First-principles data

Formula & Case & Method & Remark & TS Ru···C distance (bond cleavage) [Å] & Transition-state net Bader charge of the adsorbate [e] & ZPE difference between transition state and initial state [eV] \\
\hline
reaction Ru(CH2CHCHCH2)(PhEt)* → Ru(CH2CHCHCH2)* + PhEt* on Ru(10-15) precovered with 1.2 PhEt per nm² & 1.69 nm² cell, PhEt: ethylbenzene & rev-vdW-DF2 & the barrier may be too high, as the path starts above the reactants' lowest state; the saddle has no imaginary mode on a rigid slab & 2.27 & -0.65 & 0.06 \\